Calculated properties

Within PET-OMAD-S (machine-learned potential), C3 P2 Ti5 (R-3m) is found to have an enthalpy of formation of -1.11 eV atom⁻¹. Al2 Ge1 Se1 (I-42d) (under 4 GPa) was studied in evGW0@PBEsol, where its calculated band gap equals 1.72 eV. Within SevenNet-l3i5 (machine-learned potential), Mg4Cd3Se5Te2 (R3m) is found to have a C$_{44}$ of 25.55 GPa, a polycrystalline Poisson's ratio ν (Hill average) of 0.306, an isotropic aggregate V$_{P}$ of 4.091 km s⁻¹, a polycrystalline transverse sound velocity of 2.165 km s⁻¹ and an elastic-constant Debye temperature T$_{D}$ of 251.0 K. HfZrTi2Nb4Ge4 (Amm2) (+1% uniaxial strain along [100]) was studied in PBEsol, where its DOS within ~0.4 eV of E$_{F}$ equals 0.558 states/eV per atom, its energy relative to the unstrained structure equals 1.379 meV atom⁻¹ and its σ$_{uniaxial}$ (tensile > 0) equals 2.760 GPa. Within AM05, Cu2 Mo2 Nb3 (R3m) (under 4.5 GPa) is found to have a calculated band gap of 0.00 eV. Within r²SCAN-L, Mg4 S1 Se2 Te1 (I-42m) is found to have a reciprocal of the direction-averaged inverse hole effective mass of 0.797 m₀. Ni2Au3CuSn6 (P-31m) (-0.5% biaxial strain in the (0001) plane) was studied in PBEsol (remark: doubtful: the average over energy may be far from the value at the Fermi level itself, and can even change the other way), where its DOS within ~0.4 eV of E$_{F}$ equals 0.384 states/eV per atom. As1 B1 Zr2 (Cmcm) was studied in HSE06, where its DOS within ~0.2 eV of E$_{F}$ equals 0.280 states/eV per atom.